Computed values

With LAK on r2SCAN geometries, we obtain for a Ga atom (neighbours O at 1.90, 1.92, 1.95 and 2.02 Å; nearest metal Ga at 2.69 Å; 1.82 Å from the defect) with the most spin in its sphere at an O vacancy holding one H (charge 0; as H on metal; the missing O was bonded to 3 Ga; nearest metals Ga at 1.8 Å, Ga at 2.0 Å, Ga at 2.1 Å, Ga at 3.2 Å and Ga at 3.4 Å) in Ga2O3 (amorphous) (remark: a learned potential made the glass; this form is never the stable one in HSE06) a net s spin on the atom (in its PAW sphere) of 0.106 electrons, a net p spin on the atom (in its PAW sphere) of 0.097 electrons and a net d spin on the atom (in its PAW sphere) of 0.010 electrons. Calculations on an O atom (neighbours Zn at 2.05 Å (which has 4 O), In at 2.14 Å (5 O), In at 2.17 Å (6 O), In at 2.43 Å (5 O); 2.58 Å from the defect) at an O vacancy (charge +1; the missing O was bonded to 1 In, 1 Ga and 1 Zn; nearest metals In at 1.9 Å, Zn at 2.1 Å, Ga at 2.3 Å, In at 3.0 Å and In at 3.4 Å) in InGaZnO4 (amorphous) with LAK on r2SCAN geometries (remark: a learned potential made the glass; it may ionize in a larger cell; this form is never the stable one in HSE06) yield a net s spin on the atom (in its PAW sphere) of 0.006 electrons and a net p spin on the atom (in its PAW sphere) of 0.052 electrons. With LAK on r2SCAN geometries, we obtain for a Zn atom (neighbours O at 1.94, 1.97, 1.99 and 2.08 Å; nearest metal Ga at 2.77 Å; 3.69 Å from the defect) at an O vacancy (charge +1; the missing O was bonded to 2 In and 1 Ga; nearest metals Ga at 1.8 Å, In at 2.2 Å, In at 2.2 Å, Ga at 3.3 Å and Ga at 3.5 Å) in amorphous phase of In-Ga-Zn-O with 1:1:2 cation stoichiometry (remark: a learned potential made the glass; it may ionize in a larger cell; this form is never the stable one in HSE06) a net s spin on the atom (in its PAW sphere) of 0.004 electrons, a net p spin on the atom (in its PAW sphere) of 0.001 electrons and a net d spin on the atom (in its PAW sphere) of 0.002 electrons. With LAK on r2SCAN geometries, we obtain for a Ga atom (neighbours O at 1.82, 1.83 and 1.88 Å; nearest metal Zn at 2.63 Å; 2.72 Å from the defect) with the most spin in its sphere at an O vacancy holding one H (charge 0; as H on metal; the missing O was bonded to 1 Ga and 2 Zn; nearest metals Zn at 1.5 Å, Zn at 2.1 Å, Ga at 2.7 Å, Ga at 3.0 Å and Ga at 3.4 Å) in amorphous Ga-Zn oxide (Ga:Zn = 1:1) (remark: a learned potential made the glass; this form is never the stable one in HSE06) a net s spin on the atom (in its PAW sphere) of 0.091 electrons, a net p spin on the atom (in its PAW sphere) of 0.105 electrons and a net d spin on the atom (in its PAW sphere) of 0.012 electrons.